Simulation summary

With r2SCAN0, we obtain for Pb₄Cs₄Br₁₁Cl in Pm (remark: doubtful: it includes the strain energy of another functional's geometry) a formation energy referenced to the Pnma phases of CsPbBr₃ and CsPbCl₃ of 1.966 meV per atom.
Calculations on PbCsBrCl₂ in Pmn2₁ with r2SCAN0 (remark: doubtful: it includes the strain energy of another functional's geometry) yield a formation energy referenced to the Pnma phases of CsPbBr₃ and CsPbCl₃ of 2.841 meV per atom.